Calculated properties

A Ga atom (bonded to 5 O at 1.87 to 2.09 Å) (the higher in coupling of 2 such) in non-crystalline Ga2O3 (quenched structure 6, no defects) was studied in LAK on r²SCAN geometries (remark: such values missed their lab check; a learned potential made the glass), where its gallium-71 quadrupolar coupling C_Q equals 22.3 MHz.
Cl_As in Ga7AlAs8 in F-43m (ordered alloy, 16e, Ga×4 at 2.46 Å on average, atoms exchanged with elemental reservoirs) was studied in r²SCAN with HSE06 band edges (remark: not checked against measurements), where its E_form (EF at midgap) equals 0.85 eV and its thermodynamically stable charge state at EF = E_VBM + Eg/2 equals 2 e.
the reaction Co(tmeda)Cl2* → Co(CH3N(CH3)CH2CHN(CH3)CH3)Cl2* + H* on Si-terminated CoSi2(111) precovered with 6.1 Co per nm² (1.49 nm² cell, tmeda: tetramethylethylenediamine) was studied in rev-vdW-DF2 (remark: this method missed its lab check on clean surfaces' barriers; an adsorbed state may be short-lived; the barrier may be too high, as the path starts above the reactants' lowest state), where its energy barrier for the surface reaction from the adsorbed initial state equals 1.25 eV.
gaseous Mo(CO)5(py)⁻ (doublet, anion of: pentacarbonyl(pyridine)molybdenum) was studied in ωB97X-D3(BJ), where its shortest distance from the central molybdenum atom to a ligand carbon atom equals 1.967 angstrom, its center-to-ligand d_max(Mo–C) equals 2.047 angstrom, its distance between Mo and N equals 2.230 angstrom, its smallest C–Mo–C valence angle equals 89 degrees, its largest carbon–molybdenum–carbon bond angle equals 178 degrees and its minimum bond angle θ(C–Mo–N) equals 91 degrees.
A Zn atom (bonded to 4 O at 1.92 to 2.07 Å) (the higher in coupling of 2 such) in amorphous Ga-Zn oxide (Ga:Zn = 1:5) (defect-free, quenched sample 5) was studied in r²SCAN with semicore states (remark: such values missed their lab check; a learned potential made the glass), where its electric quadrupole interaction constant C_Q(⁶⁷Zn) equals 32.8 MHz.
La_Si in 4H-SiC (4H structure, k site of the Si sublattice, charge-neutral, 1 unpaired spin, 1E20 defects/cm3) was studied in HSE06 (partly with r²SCAN force constants) + T-matrix and Boltzmann transport (remark: the same calculation in r2SCAN missed its lab check; leaves out scattering by the defect's spin or reorientation; from a small supercell, whose images affect the defect strongly; the force constants are rough), where its average defect scattering rate of 2 THz phonons from the force-constant difference alone equals 1.8 ns⁻¹, its average defect scattering rate of 3 THz phonons from the force-constant difference alone equals 20 ns⁻¹, its average defect scattering rate of 4 THz phonons from the force-constant difference alone equals 320 ns⁻¹, its average defect scattering rate of 6 THz phonons from the force-constant difference alone equals 200 ns⁻¹, its average defect scattering rate of 8 THz phonons from the force-constant difference alone equals 120 ns⁻¹ and its average defect scattering rate of 12 THz phonons from the force-constant difference alone equals 77 ns⁻¹.
magnesium substituting for hafnium near the interface of amorphous HfO2 on amorphous InGaZn4O7 (layer: amorphous HfO2, distance from interface 1: 0.7 Å, bonded atoms: 5 O) was studied in HSE06 (remark: one site in one model), where its net spin magnetic moment in charge state +2 equals 0.00 Bohr magnetons, its minimum bond length at the Mg atom (Mg–O bond), charge state +2 equals 1.932 angstrom and its IAO partial charge on Mg (charge state +2) equals 1.63 e.
Sc-substituted Pbca HfO2 (antipolar orthorhombic), Sc/(all cations) = 6.25%, compensating O vacancy site fraction = 1.56% (εxx = εyy = +1% referred to the polar phase's (001) plane, this phase's own lowest-energy orientation, one SQS realization, Hf30Sc2O63) was studied in HSE06 on r²SCAN+rVV10 geometries (remark: not checked against measurements), where its highest occupied level relative to that of the polar Pca2_1 film, aligned at the anions equals -0.11 eV and its ΔEC relative to the polar Pca21 film (aligned at the anions) equals 0.00 eV.
Within LC-ωPBE-D3(BJ)/SMD//B3LYP-D4, the acid hydrolysis of the P-O bond in PH(O)(OCH2CH3)-OCH2CH3 by aqueous H3O⁺ (associative attack at 1 molar etchant, with 3 more water molecules included explicitly) (remark: this method missed its lab check; the change with temperature is unreliable; probably too high, as the hydronium must stay beside the bond) is found to have a log10 of the Eyring rate constant per bond (s⁻¹) at 80 °C and 1 M etchant of -6.7.
The reaction O-H* + O-SiCl3* → (O)2SiCl2* + HCl (later ligand exchange; following O-H* + SiCl4 → O-SiCl3* + HCl; the grafted Si is bonded to two O and one OH of the surface) on monoclinic HfO2(001) hydroxylated to 7.6 bridging OH/nm² (1.06 nm² surface cell) was studied in RPBE//r²SCAN+rVV10 (remark: r2SCAN+rVV10 missed its lab check on barriers; the forward barrier counts from a state in which a bond has already changed), where its reaction barrier measured from an intermediate equals 0.86 eV, its Ea,rev from an intermediate equals 0.72 eV and its effective activation barrier E_eff (maximum height of any state above any preceding state, desorption included) equals 0.86 eV.
Within r2SCAN, InAs in F-43m (in biaxial tension in (111), equal strains in the plane, free along its normal) (remark: not checked against measurements) is found to have a theoretical strength σth under biaxial loading (first maximum of true stress vs. strain) of 10.1 GPa, a biaxial engineering strain ε_peak corresponding to the peak stress of 20 % and an ideal strength normalized by the biaxial modulus of 0.083.
Within r²SCAN+rVV10, a 6-atom Mg cluster on monolayer MoTe2 (lowest form found, unreacted with the surface) (remark: this method missed its lab check) is found to have an island binding energy per atom with respect to well-separated adatoms (> 0 if bound) of 0.49 eV, a binding energy of one atom to the rest of the adsorbed cluster, relative to an isolated adatom (positive if bound) of 0.61 eV, a formation energy per atom with respect to bulk metal of 0.98 eV, an average energy per atom needed to remove all atoms of the cluster from the surface to vacuum as free atoms of 0.84 eV, an energy required to break up into separate 4- and 2-atom clusters on the surface of 0.97 eV and an energy required to break up into separate 3- and 3-atom clusters on the surface of 0.73 eV.
Within r²SCAN ΔSCF on r²SCAN+rVV10 geometries, a surface Ni atom (bonded to 4 Si, and to Cl of the adsorbate; 0.2 Å above the adsorbate-free surface's top heavy atom; one of 2 alike) beside intact adsorbed GeCl4 on clean NiSi(010) (Pnma setting, b the shortest axis) (adsorbed at an areal density of 0.89/nm²) (remark: its lab check passed, but had no case like this; the thin slab distorts; the surface is metastable, as it has a lower form; partly dissociated, with a bond stretched by over 18%; its calibration, in a metal, may not carry over; at best metastable, as a reacted form is lower) is found to have a binding energy of the Ni 2p3/2 photoemission line (zero at the Fermi level, calibrated using one measured line) of 852.88 eV.
Within LAK ΔSCF on r²SCAN geometries, a metal with a share of the trapped electrons at interstitial H (charge -1; with two electrons trapped on metals) in a-InGaZnO4 (low density, 5.24 g/cc) (remark: not checked against measurements; a learned potential made the glass; some sites may ionize in a larger cell; most sites include a lasting rearrangement of the glass; most sites are probably less stable than at charge +1) is found to have a Zn 2p ΔBE spread (1σ over the 5 selected sites that are Zn) of 0.33 eV.
Random substitution of rhodium by sulfur in Rh in Fm-3m (defect-to-lattice-site ratio 2.9:100) was studied in r²SCAN on PBEsol geometries (remark: not fully relaxed), where its g(EF), electronic density of states per atom at the Fermi level equals 1.2 states/(eV atom).
Within HISS, a Zn_Al-H_i pair in α-Al2O3 (N↑ − N↓ equivalent to 0 μB at q = 0 and 1 μB at q = -1, higher-lying local minimum at q = 0) (remark: one charge is never the lowest (negative U); other motions may carry the capture; one vibration describes it poorly; from an extrapolated curve; such barriers missed their lab check, and real ones can be far lower) is found to have a hole capture barrier from Marcus theory (initial charge state -1) of 0.42 eV.
Within PBEsol, Ta on W's site next to interstitial H in 2H-WS2 in P63/mmc (2H polytype, at the measured lattice, charge 0, C2v symmetry, local vibrational mode: the 3rd highest of 4) is found to have a vibrational frequency in the harmonic approximation of 659 cm^-1.
Y- and H-doped o-ZrO2 (Pca2₁), Y on 3.12% of cation sites and H on 1.56% of anion sites (fully relaxed, single Zr31YO63H SQS) was studied in PBEsol (remark: not checked against measurements), where its polycrystalline bulk modulus in the Hill approximation equals 205 GPa and its G_VRH equals 101 GPa.
layered hexagonal phase of GaN containing zinc at 37.5% and molybdenum at 12.5% of the cation sites, constrained to stay flat (fully relaxed, single Ga24Zn18Mo6N48 SQS) was studied in HSE06 on r²SCAN+rVV10 geometries (remark: not checked against measurements; a structure wasn't relaxed in its final electronic state; a structure has almost no gap, so the k-mesh may be too coarse; an electronic state is unsure), where its energy above the wurtzite phase equals 217.9 meV per formula unit.
Within PBEsol + harmonic transition-state theory on rescaled r²SCAN geometries and vibrations, Ar_i diffusion in ScAl in Pm-3m (remark: not checked against measurements; the whole cell distorts at a saddle, so it may depend much on the cell's size; most of the impurity would be trapped at vacancies, so a measured diffusivity would be lower) is found to have a common logarithm of the diffusion constant in m² s⁻¹ at 100 °C of -16.2, a common logarithm of the diffusion constant in m² s⁻¹ at 400 °C of -11.6, a common logarithm of the diffusion constant in m² s⁻¹ at 800 °C of -9.5, an apparent activation energy of the diffusion coefficient at 400 °C of 0.75 eV and a log10 of the diffusion pre-exponential factor D0 (m²/s) at 400 °C of -6.0.
the elementary step Ru(CH2CHCHCH2)(CO)3* → Ru(CH2CHCHCH2)(CO)2* + CO* on Ru(0001) in the presence of 7.5 preadsorbed CO per nm² (1.59 nm² surface supercell) was studied in rev-vdW-DF2 (remark: the saddle has no imaginary mode on a rigid slab), where its stretched Ru-C bond length in the TS geometry (bond breaking) equals 2.51 angstrom, its q_ads(TS), net Bader charge equals -0.94 e and its ZPE correction to the forward barrier equals -0.01 eV.
An N atom (bonded to 2 Al at 1.76 to 1.83 Å and 1 Ga at 1.89 Å; 2.8 Å from the defect's centre; 1.2 Å into the Al0.25Ga0.75N from the interface at the N face (000-1) of Al0.25Ga0.75N) at an N vacancy (charge +3; 3.3 Å into the Al0.25Ga0.75N from the interface at the N face (000-1) of Al0.25Ga0.75N) in a stack of Si3N4 on the polar planes of Al0.25Ga0.75N was studied in r²SCAN ΔSCF on HSE06 geometries (remark: atoms' shifts narrowly missed their lab check; one small model of the interface; not converged with the cell's size), where its N 1s BE shift (reference: mean line position inside defect-free Al0.25Ga0.75N) equals -0.13 eV.
Within r²SCAN+rVV10, the polar Pca2₁ phase of ZrO2 with 6.25 cat.% Sr and 6.25 cat.% W (fully relaxed, single Zr28Sr2W2O64 SQS) (remark: not checked against measurements) is found to have a cell length a of 5.285 angstrom, a cell parameter b of 5.090 angstrom and a cell parameter c of 5.113 angstrom.
Within r2SCAN, a Ga atom (bonded to 4 O; 2.69 Å from the defect) at an O vacancy holding two H (charge +2; as one H on metal and a hydroxyl; the missing O was bonded to 3 Ga and 1 Zn; nearest metals Ga at 1.8 Å, Ga at 2.0 Å, Ga at 2.4 Å, Zn at 2.7 Å and Ga at 3.5 Å) in amorphous In-Ga-Zn oxide (In:Ga:Zn = 1:4:1) (remark: such values missed their lab check; a learned potential made the glass) is found to have a gallium-71 quadrupolar coupling C_Q of 9.0 MHz and an EFG asymmetry parameter η of 0.54.